{"compound": "ferroelectric orthorhombic HfO2", "system": "oxygen divacancy, charge +1, spin 1/2, on the O site with 3 Hf at a mean 2.10 Å and the O site with 4 Hf at a mean 2.18 Å, about C1 symmetry", "method": "HSE06", "remark": "the electron may be partly the host's own", "total net spin on hafnium atoms [electrons]": 0.68, "total net spin on oxygen atoms [electrons]": 0.32}